Computed values

Nb1 Si2 (P6₂22), boron trapped by the silicon vacancy, B coordination: 7 Si + 5 Nb / PBEsol on rescaled r2SCAN geometries (remark: not checked against measurements) / binding energy of interstitial B to the vacancy (positive if they attract, without zero-point energy) 1.97 eV / binding energy of interstitial B to the vacancy (positive if they attract, with zero-point energy from r2SCAN) 2.03 eV